- fcc Ir symmetric tilt Σ5 (310)/[001] GB with F solute, substitutional solute on the Ir sublattice at the boundary plane, 0.94 nm²/solute: r²SCAN (remark: this method missed its lab check) energy of the segregated solute minus that of the solute on a substitutional site in bulk Ir -1.39 eV
- Cl at the coincidence interface of Ir(111) with β-Si3N4(0001), one solute atom per 1.60 nm², matched at 25:3 surface cells, rotated by 30°, Si3N4 strained by 3.2% and 3.2%: GGA-PBEsol (remark: not checked against measurements; an idealized interface, with no sites tried inside the Si3N4) impurity segregation energy from substitutional solution in bulk iridium, energetically most favourable site (negative if bound) -4.24 eV
- Th-segregated Ir(111)/wz-AlN(000-1) coincidence interface, N-terminated, one solute per 0.77 nm² of interface, lattice-matched at 4:3 surface cells with a 30° twist, mismatch strain of 1% and 1% taken up by AlN: GGA-PBEsol (remark: not checked against measurements; an idealized interface, with no sites tried inside the AlN) impurity segregation energy from substitutional solution in bulk iridium, energetically most favourable site (negative if bound) -4.02 eV
- Al segregant at the N-terminated Ir(111)/TiN(111) coincidence interface, one solute per 1.02 nm² of interface, lattice-matched at 16:13 surface cells with a 13.9° twist, mismatch strain of 0.8% and 0.8% taken up by TiN: GGA-PBEsol (remark: not checked against measurements; an idealized interface, with no sites tried inside the TiN) impurity segregation energy from substitutional solution in bulk iridium, energetically most favourable site (negative if bound) -0.84 eV
- Th at the coincidence-lattice interface between Ir(111) and Si-terminated 3C-SiC(111), one solute per 0.77 nm² of interface, lattice-matched at 4:3 surface cells with a 30° twist, mismatch strain of 1.9% and 1.9% taken up by SiC: r²SCAN (remark: not checked against measurements; an idealized interface, with no sites tried inside the SiC) impurity segregation energy from substitutional solution in bulk iridium, energetically most favourable site (negative if bound) -1.76 eV
- interfacial Cl in the Ir(111)/Ta-TaN(0001) coincidence interface (Ta-terminated TaN, WC structure type), one solute per 1.02 nm² of interface, lattice-matched at 16:13 surface cells with a 13.9° twist, mismatch strain of 2.7% and 2.7% taken up by TaN: r²SCAN (remark: not checked against measurements; an idealized interface, with no sites tried inside the TaN) impurity segregation energy from substitutional solution in bulk iridium, energetically most favourable site (negative if bound) -1.29 eV
- F at the coincidence interface of Ir(111) with bcc Ta(110), lowest-energy interstitial site, 1 solute atom per 0.77 nm², 6:5 surface-cell match, 19.5° rotation, Ta strains of 0.8% and -1.3%: r²SCAN (remark: not checked against measurements; an idealized interface, with no sites tried inside the Ta) energy of the segregated solute minus that of the solute on a substitutional site in bulk Ir -3.47 eV
- Cl at the Ir(111)/Ti(0001) coincidence interface, substituting on the most compressed Ir site, one solute atom per 1.02 nm², matched at 16:13 surface cells, rotated by 13.9°, Ti strained by 2.7% and 2.7%: r²SCAN (remark: not checked against measurements; an idealized interface, with no sites tried inside the Ti; the interface's composition is only metastable; a lower structure may exist; a lower, rearranged form isn't counted) energy of the segregated solute minus that of the solute on a substitutional site in bulk Ir -0.54 eV
- Cl at the Ir(111)/α-quartz SiO2(0001) coincidence interface with O-terminated SiO2, solute at the most open of the Ir sites, 0.83 nm² of interface per solute, matching 13:4 surface unit cells, rotated 13.9°, SiO2 at -0.4% and -0.4% strain: r²SCAN (remark: not checked against measurements; an idealized interface, with no sites tried inside the SiO2; the partner has distorted; the solute relaxes over 1 Å off that site) energy of the segregated solute minus that of the solute on a substitutional site in bulk Ir -4.38 eV